| crystal | space group | case | method | result |
|---|---|---|---|---|
| Zr₅Te₄ | I4/m, No. 87 | N-for-Te substitution, 1 of 12 replaced | MS1 | DOS within ~0.4 eV of EF 0.625 states/eV per atom |
| Sr2IrInO6 | C2/m | - | DFT (PBEsol) | DOS within ~0.4 eV of EF 0.445 states/eV per atom; spin polarization near the Fermi level -45.64 %; maximum local spin moment 0.900 μB |
| HfW₃N₂ | P4mm, No. 99 | O-for-N substitution (next to 4 Hf and 2 W), 1 of 8 replaced | HSE06 hybrid DFT | DOS within ~0.4 eV of EF 0.243 states/eV per atom |
| HfTiNi₂Cu₂Ga₂ | P-4m2, No. 115 | - | mBEEF | DOS within ~0.4 eV of EF 0.426 states/eV per atom |
| Y₃Ir₂In₄ | P-6, No. 174 | - | r2SCAN+D3(BJ)-ATM | DOS within ~0.4 eV of EF 0.529 states/eV per atom |
| Ba2Pd6SiAs | R-3m | neutral Si-on-Pd antisite, 30-atom cell | HSE06 hybrid DFT | DOS within ~0.4 eV of EF 0.286 states/eV per atom |
| HfRh2Zn | Fm-3m | - | GAM | DOS within ~0.4 eV of EF 0.276 states/eV per atom |
| NbW2MoSe8 | Cm | neutral Se vacancy (site 7 of 8), 24-atom cell | r2SCAN+SOC | DOS within ~0.4 eV of EF 0.149 states/eV per atom |
| Ta₃Au₂ | I4/mmm, No. 139 | - | vdW-DF3-opt1 | DOS within ~0.4 eV of EF 0.598 states/eV per atom |
| Mg₄As₃ | I-43d, No. 220 | neutral vacancy on the As sublattice, simulation box of 56 atoms | r2SCAN meta-GGA | DOS within ~0.4 eV of EF 0.381 states/eV per atom |
| ZrTiTa₂N₄ | Pmm2, No. 25 | with -1% equibiaxial strain parallel to (001) in the ordered crystal's frame | rev-vdW-DF2 | DOS within ~0.4 eV of EF 0.357 states/eV per atom |
| AuCu3Zn4 | P4/mmm | - | v2-sregTM | DOS within ~0.4 eV of EF 0.256 states/eV per atom |
| BaPdSn₃ | I4mm, No. 107 | - | r2SCAN+D3(BJ) | DOS within ~0.4 eV of EF 0.335 states/eV per atom |
| HfZr₄Al | Amm2, No. 38 | - | LAK | DOS within ~0.4 eV of EF 0.770 states/eV per atom |
| Ba₂Pd₄Sn₃Bi | C222, No. 21 | Pb-for-Sn substitution (5-fold site), 1 of 9 replaced | r2SCAN meta-GGA | DOS within ~0.4 eV of EF 0.486 states/eV per atom |
| Cu15In4 | P4/mmm | - | rVV10 | DOS within ~0.4 eV of EF 0.312 states/eV per atom |
| Zn7Al | Fm-3m | - | LDA (VWN) | DOS within ~0.4 eV of EF 0.308 states/eV per atom |
| Mg₃Ru | I4/mmm, No. 139 | neutral vacancy on the Ru sublattice, simulation box of 32 atoms | DFT (PBEsol) | DOS within ~0.4 eV of EF 0.534 states/eV per atom |
| Pt4PdCu7 | P-3m1 | Mn substituting for Cu (site 1 of 4), 14.3% Mn | r2SCAN+SOC | DOS within ~0.4 eV of EF 0.454 states/eV per atom; net magnetic moment of the simulation cell (spin only) 4.388 μB; maximum local spin moment 3.875 μB; maximum absolute local orbital moment 0.010 μB |
| FeMoO₄ | F-43m, No. 216 | S-for-O substitution, 1 of 16 replaced | r2SCAN meta-GGA | DOS within ~0.4 eV of EF 0.284 states/eV per atom; spin polarization near the Fermi level -99.97 %; net magnetic moment of the simulation cell (spin only) 16 μB; maximum local spin moment 3.482 μB |
| PtTiNb₂S₈ | P3m1, No. 156 | neutral Pt-on-S antisite (site 5 of 8), simulation box of 36 atoms | HISS | DOS within ~0.4 eV of EF 0.320 states/eV per atom |
| LuCu₂O₄ | I4₁/a, No. 88 | Hg-for-Cu substitution, 1 of 8 replaced | DFT (PBEsol) | DOS within ~0.4 eV of EF 0.377 states/eV per atom; spin polarization near the Fermi level 20.20 %; net magnetic moment of the simulation cell (spin only) 2.545 μB; maximum local spin moment 0.303 μB |
| SnS₂ | Fm-3m, No. 225 | - | DFT-LDA | DOS within ~0.4 eV of EF 0.928 states/eV per atom |
| HfZr7N8 | P-6m2 | - | DFT-LDA | DOS within ~0.4 eV of EF 0.275 states/eV per atom |